formula  space group  system  functional  remark  result  experiment
platinum selenide (PtSe2)  -  nanosheet, bilayer, parallel stacking, Se over Pt  PBE+D3(BJ)  -  IP 5.1 eV  -
As2SSeI2  Pmn21  -  PBE+D3(BJ)  -  electron band mass 0.23 m_0  -
BaCdAsF  P4/nmm  -  HSE06+D3(BJ)-ATM  -  theoretical band gap 1.7 eV  -
ZrSnSe2S2  P2/m  m/n superlattice, m = 2, n = 2  PBE+D3(BJ)  doubtful  electronic DOS in a window of about ±0.4 eV centered on the Fermi energy 0.194 states/eV per atom  -
Sb3AlAs2P2  Pm  m/n superlattice, m = 2, n = 2  TPSS  -  electronic DOS in a window of about ±0.4 eV centered on the Fermi energy 0.235 states/eV per atom  -
Y2Fe2CuNi6Pt  P-6m2  m/n superlattice, m = 2, n = 2  MACE-MPA-0 (machine-learned potential)  -  V/N 15 Å³ per atom  -
aluminum arsenide (AlAs)  -  -  GFN1-xTB (tight binding)  -  K0 67 GPa  bulk modulus = 77 GPa (zincblende)
Mn2AsP  P21/c  2 + 2 superlattice  DFT-PBEsol  doubtful  formation enthalpy -0.5 eV/atom  -
MgNb3  Pm-3n  -  DFT-PBEsol  -  V/N 18 Å³ per atom  -
SnGeSeS  Pm  2 + 2 superlattice  rev-vdW-DF2  -  mass density 5.191 g/cm^3; nearest-neighbor distance averaged over all atoms 2.592 Å; lattice parameter a 4.428 Å; lattice constant b 3.935 Å; c-axis lattice parameter 11.10 Å; β (conventional cell) 90.17 deg  -
zinc hafnium oxide (ZnHfO3)  R-3c  -  DFT-PBEsol  -  electron band mass 0.38 m_0  -
BiSbSe3  -  nanosheet, bilayer, parallel stacking, Se over Sb  hybrid DFT (HSE06)  doubtful  EA 4.8 eV  -
indium manganese aluminum oxide (In2MnAlO6)  P-3m1  m/n superlattice, m = 2, n = 2  MACE-MPA-0 (machine-learned potential)  -  V/N 12 Å³ per atom  -
BaSrMg4Bi4  P-3m1  1 + 1 superlattice  MACE-MPA-0 (machine-learned potential)  -  formation enthalpy -0.6 eV/atom  -
Mo2AsPO  P2/m  m/n superlattice, m = 1, n = 1  DFT (LDA)  -  electronic DOS in a window of about ±0.4 eV centered on the Fermi energy 0.629 states/eV per atom  -
CdPbHg2Se4  P3m1  2 + 2 superlattice  DFT-PBEsol  -  mass density 6.950 g/cm^3; nearest-neighbor distance averaged over all atoms 2.682 Å; lattice parameter a 4.354 Å; c-axis lattice parameter 30.17 Å; average distance between Cd and its 4 nearest neighbours 2.648 Å; average distance between Pb and its 4 nearest neighbours 2.937 Å  -
HfZrCN  P3m1  m/n superlattice, m = 1, n = 1  PET-MAD-S 1.6 (machine-learned potential)  -  formation enthalpy -1.4 eV/atom  -
WMoP2SbAs  Pm  m/n superlattice, m = 2, n = 2  LDA+SOC  -  electronic DOS in a window of about ±0.4 eV centered on the Fermi energy 0.372 states/eV per atom  -
scandium aluminum indium nitride (ScAlIn2N4)  P2/m  m/n superlattice, m = 1, n = 1  DFT-PBE  -  electron band mass 0.14 m_0  -
PtPdSi2  Pmc21  -  optB88-vdW  -  formation enthalpy -0.5 eV/atom  -
Pt2BiSn  P-6m2  -  DFT-PBEsol  -  formation enthalpy -0.4 eV/atom  -
MoVS2TeSe  P3m1  m/n superlattice, m = 2, n = 2  PBE+D3(BJ)  -  formation enthalpy -0.7 eV/atom  -
gallium aluminum arsenide (GaAlAs2)  Pmc21  -  DFT-PBEsol  -  directionally averaged hole effective mass (harmonic mean) 0.183 m_0  -
ZrNBr  -  nanosheet, bilayer, parallel stacking, Br over N  PET-OMat-S+D3(BJ) (machine-learned potential)  -  interlayer binding energy of the bilayer 0.305 J/m²  -